Simulation summary

compound, symmetry, system, functional, remark, density of states within about 0.4 eV of the Fermi level [states/eV per atom]
Ge2Se3, "C2/m, monoclinic", -, DFT (LDA), -, 0.464
Zr3Re8Al, "P3m1, trigonal", -, OFR2, -, 0.750
Ta2Mo5C3N4, P-6m2, "P substituting for C (next to 3 Mo and 3 Ta), 16.7% P", DFT (LDA), -, 0.449
Sr8MgIn2, "Immm, orthorhombic", "Sn-for-In substitution, site fraction 1/6", HSE12s, -, 0.715
W3ReS2Se6, Pm, "Ta substituting for W (site 2 of 3), 1 in 6", DFT-r2SCAN, -, 0.265
SrMg5Zn2, "Immm, orthorhombic", "In-for-Mg substitution (10-fold site), site fraction 1/15", HISS, -, 0.393
NaZnSb, P4/nmm, "neutral Na interstitial, under -1.5% of biaxial strain in the (001) plane, 24-atom cell", DFT-PBEsol, -, 0.165
Fe2Al3Si, "Fd-3m, cubic", "Sb-for-Fe substitution, site fraction 1/8", DFT (LDA), "doubtful: the average over energy may be far from the value at the Fermi level itself, and can even change the other way", 0.472
ordered Ba2.5Sr2.5Mg, "C2/m, monoclinic", "neutral vacant Sr site (12-fold site), 36 atoms/cell", mBEEF, -, 1.315
SrAu2Zn2, "I4/mmm, tetragonal", "Cd-for-Zn substitution, 10% Cd doping", DFT-HSE06, -, 0.358
Ag3SiTe4, "I-42m, tetragonal", "Al-for-Si substitution, site fraction 1/5", DFT-r2SCAN, -, 0.509
Y3FeAl3Sn2, "P-62m, hexagonal", "neutral Y antisite on the Al site, 27 atoms/cell", DFT-PBEsol, -, 0.493